First-principles data

Calculations on ZnAu$_2$SiSe$_2$Te$_2$ (C2, monoclinic) with DFT (PBEsol) (remark: without LO-TO splitting) yield a top optical phonon of 398 cm-1. Calculations on AuFeSr$_2$P$_2$ (P$\bar{6}$m2, hexagonal) with HSE06 hybrid DFT (remark: not the ground state; doubtful: the run may have ended in a false, metastable or unconverged electronic or spin state; without LO-TO splitting) yield a top optical phonon of 280 cm-1. With DFT (PBEsol), we obtain for TaNi4 (I4/m) (remark: without LO-TO splitting) a top optical phonon of 252 cm-1. With r2SCAN meta-GGA, we obtain for Sr2AlNbO6 (Fm-3m) (remark: without LO-TO splitting) a top optical phonon of 849 cm-1. With r2SCAN meta-GGA, we obtain for Ga$_2$MgPdLa (F222, orthorhombic) (remark: without LO-TO splitting) a top optical phonon of 272 cm-1. With DFT (PBEsol), we obtain for In2Se (P-3m1) (on the lattice of In2Te) (remark: without LO-TO splitting) a top optical phonon of 103 cm-1. Calculations on ZnHg$_3$SeTe$_3$ (Pmm2, orthorhombic) (under biaxial strain of +2.4% in the (001) plane) with GAM (remark: without LO-TO splitting) yield a top optical phonon of 139 cm-1. With MACE-MPA-0 (machine-learned potential), we obtain for CoFeBaP$_2$ (I$\bar{4}$m2, tetragonal) (remark: without LO-TO splitting) a top optical phonon of 368 cm-1.